crystal & symmetry & theory & theoretical band gap [eV] \\
\hline
Sc2HfMn & P4/mmm & hybrid DFT (HSE06) & 0.00 \\